Computed values

According to Hartree-Fock, BaRhSbO₆ (P312) has a computed widest gap in the density of states around EF of 11.28 eV and a computed highest occupied to lowest unoccupied eigenvalue gap of 11.28 eV.